Computed values

rev-vdW-DF2 run on H-transfer step from adsorbed CH3NHC to the Rh(111) surface, CH3NHC* → CH3NC* + H* finished: d(N–H) at the transition state for the bond being cleaved = 1.48 Å, transition-state imaginary-mode wavenumber with immobile slab atoms, sign dropped = 1238 cm-1, total net Bader charge of the adsorbed species in the TS geometry = -0.20 e, zero-point energy correction to the forward activation energy = -0.22 eV
rev-vdW-DF2 run on dissociation of adsorbed NH3 to adsorbed NH2 and H on Ru(0001) with 2.5 preadsorbed acetylacetonate ligands per nm², 1.59 nm² cell, acac: acetylacetonate (remark: the barrier may be too high, as the path starts above the reactants' lowest state) finished: d(N–H) at the transition state for the bond being cleaved = 1.42 Å, transition-state imaginary-mode wavenumber with immobile slab atoms, sign dropped = 1263 cm-1, total net Bader charge of the adsorbed species in the TS geometry = -0.17 e, zero-point energy correction to the forward activation energy = -0.25 eV
rev-vdW-DF2 run on surface dissociation step Ti(NH2)Br4* + * → Ti(NH)Br4* + H* on N/Ti-terminated TiN(100) finished: d(N–H) at the transition state for the bond being cleaved = 1.41 Å, transition-state imaginary-mode wavenumber with immobile slab atoms, sign dropped = 1380 cm-1, total net Bader charge of the adsorbed species in the TS geometry = -0.98 e, zero-point energy correction to the forward activation energy = -0.16 eV
rev-vdW-DF2 run on CHNH2(a) → CHNH(a) + H(a) on the (110) face of CsCl-prototype RuSi terminated by both Ru and Si finished: d(N–H) at the transition state for the bond being cleaved = 1.70 Å, transition-state imaginary-mode wavenumber with immobile slab atoms, sign dropped = 518 cm-1, total net Bader charge of the adsorbed species in the TS geometry = -0.22 e, zero-point energy correction to the forward activation energy = -0.25 eV
rev-vdW-DF2 run on the reaction Mo((CH3)3CN)(NH3)* → Mo((CH3)3CN)(NH2)* + H* on Mo/N-terminated β-Mo2N(001) (remark: the program warned about an electronic state) finished: d(N–H) at the transition state for the bond being cleaved = 1.28 Å, transition-state imaginary-mode wavenumber with immobile slab atoms, sign dropped = 1021 cm-1, total net Bader charge of the adsorbed species in the TS geometry = -0.47 e, zero-point energy correction to the forward activation energy = -0.17 eV
rev-vdW-DF2 run on reaction NH* + O* → OH* + N* on Si-terminated CoSi2(111) precovered with 16.1 Si per nm², lateral cell area: 1.12 nm² finished: d(N–H) at the transition state for the bond being cleaved = 1.27 Å, H–O distance in the transition state, forming bond = 1.25 Å, transition-state imaginary-mode wavenumber with immobile slab atoms, sign dropped = 1173 cm-1, total net Bader charge of the adsorbed species in the TS geometry = -2.86 e, zero-point energy correction to the forward activation energy = -0.13 eV
rev-vdW-DF2 run on surface decomposition of CH3NH* to CH3N* + H* on the Si termination of NbSi2(10-12) finished: d(N–H) at the transition state for the bond being cleaved = 1.50 Å, transition-state imaginary-mode wavenumber with immobile slab atoms, sign dropped = 1238 cm-1, total net Bader charge of the adsorbed species in the TS geometry = -1.17 e, zero-point energy correction to the forward activation energy = -0.24 eV
rev-vdW-DF2 run on surface decomposition of HN(CH3)2* to N(CH3)2* + H* on the Si termination of Mo3Si(110) finished: d(N–H) at the transition state for the bond being cleaved = 1.57 Å, transition-state imaginary-mode wavenumber with immobile slab atoms, sign dropped = 1234 cm-1, total net Bader charge of the adsorbed species in the TS geometry = -0.59 e, zero-point energy correction to the forward activation energy = -0.27 eV
rev-vdW-DF2 run on H-transfer step from adsorbed N2H4 to the Mo(321) surface, N2H4* → NH2NH* + H* finished: d(N–H) at the transition state for the bond being cleaved = 1.36 Å, transition-state imaginary-mode wavenumber with immobile slab atoms, sign dropped = 1274 cm-1, total net Bader charge of the adsorbed species in the TS geometry = -0.39 e, zero-point energy correction to the forward activation energy = -0.20 eV
rev-vdW-DF2 run on CNH(ads) → CN(ads) + H(ads) on TiSi(210) (Si termination, b < c < a setting) finished: d(N–H) at the transition state for the bond being cleaved = 1.44 Å, transition-state imaginary-mode wavenumber with immobile slab atoms, sign dropped = 1188 cm-1, total net Bader charge of the adsorbed species in the TS geometry = -1.16 e, zero-point energy correction to the forward activation energy = -0.21 eV
rev-vdW-DF2 run on surface dissociation step CH3NH2* + * → CH3NH* + H* on Al/Ir-terminated IrAl(110) finished: d(N–H) at the transition state for the bond being cleaved = 1.63 Å, transition-state imaginary-mode wavenumber with immobile slab atoms, sign dropped = 563 cm-1, total net Bader charge of the adsorbed species in the TS geometry = -0.47 e, zero-point energy correction to the forward activation energy = -0.26 eV
rev-vdW-DF2 run on the reaction HMe-amd* → Me-amd* + H* on Sc/Si-terminated ScSi(010) (axes c < a < b), HMe-amd: N,N'-dimethylacetamidine, Me-amd: N,N'-dimethylacetamidinate (remark: the program warned about an electronic state) finished: d(N–H) at the transition state for the bond being cleaved = 1.38 Å, transition-state imaginary-mode wavenumber with immobile slab atoms, sign dropped = 1189 cm-1, total net Bader charge of the adsorbed species in the TS geometry = -0.66 e, zero-point energy correction to the forward activation energy = -0.15 eV